Calculated properties

| Crystal | Symmetry | System | Functional | Remark | Result |
|---|---|---|---|---|---|
| PtAu2Zn | I-4m2 | neutral Pt-on-Au antisite (site 2 of 2), 32-atom cell | HSEsol | - | density of states within about 0.4 eV of the Fermi level 0.216 states/eV per atom |
| Ta2VMn3 | P63/mmc | - | GAM | doubtful | density of states within about 0.4 eV of the Fermi level 0.918 states/eV per atom; spin polarisation near the Fermi level 29.03 %; largest spin moment on one atom 2.061 μB |
| monoclinic Al4 Cu1 Pt1(100) slab | C2/m, No. 12 | film 13.4 angstroms in thickness | r²SCAN+D3(BJ)-ATM | - | density of states within about 0.2 eV of the Fermi level 0.369 states/eV per atom |
| orthorhombic Cd3 Mg1 Se2 Te2 | Cmm2, No. 35 | - | DFT-HSE06 | - | computed band gap 1.73 eV |
| rhombohedral Au2 Cu1 Sr1(10$\bar{1}$0) slab | R$\bar{3}$m, No. 166 | film 10.2 angstroms in thickness | DFT-r2SCAN | - | mean distance to the nearest neighbour 2.734 Å; distance between the film's outermost nuclei 8.707 Å; shortest distance between two atoms 2.557 Å |
| trigonal Al11 Co1 | P$\bar{3}$m1, No. 164 | - | DFT-PBEsol | - | lattice constant a 2.821 Å; lattice constant c 26.98 Å |
| CdGe2O5 | P-1 | Au substituting for Cd, 1 in 4 | DFT-r2SCAN | - | lattice constant a 5.362 Å; lattice constant b 5.515 Å; lattice constant c 6.989 Å; mean distance from the doped site to its 8 nearest neighbours 2.526 Å; change in volume per atom 0.490 % |
| orthorhombic Fe2 Mn1 Ni3(010) slab | Amm2, No. 38 | film 6.9 angstroms in thickness | BEEF-vdW | - | net moment 1.77 μB per atom |
| monoclinic N5 Ti6 | C2/m, No. 12 | - | BEEF-vdW | - | density of states within about 0.4 eV of the Fermi level 0.431 states/eV per atom |
| SrAuBi2 | - | (100) film, about 7 Å thick (on the ordered crystal's own axes) | DFT-r2SCAN | doubtful | density of states within about 0.2 eV of the Fermi level 0.603 states/eV per atom |
| cubic Br6 Fr2 Pd1 | Fm$\bar{3}$m, No. 225 | neutral vacant francium site, 36 atoms per supercell | r²SCAN+D3(BJ)-ATM | doubtful | net spin moment of the cell 0.000 μB; largest spin moment on one atom 0.000 μB |
| rhombohedral Mo6 V1(10$\bar{1}$1) slab | R$\bar{3}$m, No. 166 | film 3.7 angstroms in thickness | DFT (LDA) | doubtful: it includes the strain energy of another functional's geometry | surface energy 3.59 J/m² |
| tetragonal Fe2 Pd1 Rh1 | P4/mmm, No. 123 | platinum dopant on a palladium site, 1 out of 8 | HSEsol | - | density of states within about 0.4 eV of the Fermi level 0.355 states/eV per atom; net spin moment of the cell 0.000 μB; largest spin moment on one atom 3.637 μB |
| triclinic As1 In7 P1 Sb5 | P1, No. 1 | neutral antisite arsenic on the antimony sublattice (site 3 of 5), 28-atom supercell, elemental reference states | AM05 | doubtful: it includes the strain energy of another functional's geometry | defect formation energy -0.23 eV |
| orthorhombic In1 Pd1 Sr1 | Pnma, No. 62 | - | DFT-HSE06 | - | computed band gap 0.00 eV |
| Mg2Cd2S3Se | P4/mmm | - | HSEsol | doubtful | computed band gap 0.72 eV |